DFT results

formula & space group & method & Δn at 248 nm (HSE06 bands) & real part of the complex refractive index at 248 nm from HSE06 bands \\
\hline
Al$_{4}$GeSiTe$_{2}$ & Cm, #8 & HSE06 & 0.975 & 2.38 \\